Computed values

compound, symmetry, case, functional, remark, electron affinity χ [eV]
(100) BaSrMgAsP surface, No. 36, "top layer BaSrMgAsP, then BaSrMgAsP, from the bulk band edges", HSE06, -, 2.39
(0001) Sr3ZnTa2O9 surface, No. 164, "top layer a half-occupied layer of Zn, then Sr, from the bulk band edges", r2SCAN, -, 0.95
(10-10) Pr4NS3Cl3 surface, No. 186, "top layer S, then 2 Cl, from the bulk band edges", r2SCAN, 4f levels left out, 2.71
(310) MgCd2S3 surface, No. 36, "top layer MgCd2S3, then MgCd2S3, from the bulk band edges", HSE06, -, 4.03